## SrCa$_8$Bi$_6$ in R-3, #148
r²SCAN+rVV10 results
mean Bader effective charge Q$_B$ of Sr: 1.39 e
mean Bader effective charge Q$_B$ of Ca: 1.39 e
mean Bader effective charge Q$_B$ of Bi: -2.08 e

## Nb$_2$WTe$_4$Se$_2$ in R3m, #160
r²SCAN+rVV10 results
density of states at the Fermi energy: 0.30 per eV per atom